| Crystal | Symmetry | System | Theory | Distance from the C atom to its nearest neighbour, Se (charge +1) [Å] | Displacement of the C atom from the lattice site (charge +1) [Å] | Distance from the C atom to its nearest neighbour, Se (charge 0) [Å] | Displacement of the C atom from the lattice site (charge 0) [Å] | Distance from the C atom to its nearest neighbour, Se (charge -1) [Å] | Displacement of the C atom from the lattice site (charge -1) [Å] |
|---|---|---|---|---|---|---|---|---|---|
| monoclinic As2Se3 | P21/c | C on As's site, on the 4e site with 3 Se neighbours at a mean 2.42 Å | r2SCAN+rVV10 | 1.85 | 0.93 | 1.87 | 1.02 | 1.83 | 1.06 |